First-principles data

DD-PBE0 on HSE06 geometries predicts that In on Ga's site next to Li on Ga's site in wurtzite GaN in P63mc (charge 0, spin 1, about C1 symmetry, nucleus: Ga with 4 N at 1.91 to 1.96 Å, 1.96 Å from the atom with the most spin) has a quadrupole coupling eQVzz/h of ⁶⁹Ga of 16.0 MHz and a net spin on the atom (in its Voronoi cell) of -0.004 electrons.